{"formula": "one added water molecule (whole or as two hydroxyls) in amorphous InGaZnO4 (cooled at 3 K/ps)", "case": "at a site beside a void where it rests at charge 0 as a whole molecule, with O bonded to Zn at 2.08 Å, Fermi level at the conduction band minimum, against water vapour", "xc": "DD-PBE0", "remark": "a learned potential made the glass; not checked against measurements, and a related check on crystals missed; without dispersion; one site in one model", "charged-state formation energy (q = 0) [eV]": -0.14}
{"formula": "a-HfO2 between tungsten (110) contacts", "case": "model's 7 O atoms bonded to three Hf and one W in the amorphous HfO2 in a stack", "xc": "PBEsol on r2SCAN geometries", "remark": "atoms' shifts narrowly missed their lab check; one small model of the interface; the stack has a lower, rebuilt form; the shift's zero is unsure by a few tenths of an eV", "average initial-state O 1s core-level shift relative to the mean line in amorphous HfO2 3 to 5.5 Å from the metal [eV]": 0.40, "lowest O 1s binding energy shift in the initial-state approximation, relative to the average binding energy in amorphous HfO2 at 3–5.5 Å from the metal [eV]": 0.29, "maximum initial-state ΔEB(O 1s) relative to the mean EB at 3–5.5 Å from the metal in amorphous HfO2 [eV]": 0.62}
{"formula": "Cu_Mo point defect in suspended monolayer 2H-MoTe2", "xc": "HSE06", "maximum stable defect charge q_max [e]": 1, "lowest thermodynamically stable charge state [e]": -1}
{"formula": "tetragonal (P42/nmc) HfO2 with Ge on 18.8% of the cation sites", "case": "stress-free, one quasi-random Hf26Ge6O64 cell", "xc": "r2SCAN+rVV10", "remark": "not checked against measurements; the tetragonal cell is distorted, and is tetragonal only on average", "smallest pseudocubic lattice constant [Å]": 4.974, "pseudocubic lattice parameter bpc, with apc ≤ bpc ≤ cpc [Å]": 5.020, "maximum pseudocubic lattice parameter [Å]": 5.247}